DFT results

| Formula | Symmetry | Functional | Energy of formation [eV per atom] |
|---|---|---|---|
| Sc4CoPd3Sb4 | P-43m | r²SCAN | -1.02 |
| ScAl4Bi4 | P2/m | r²SCAN+rVV10 | -0.17 |
| ClF·HF | #4 | rev-vdW-DF2 | -1.04 |
| MoSn3As6 | #12 | r²SCAN+rVV10 | -0.07 |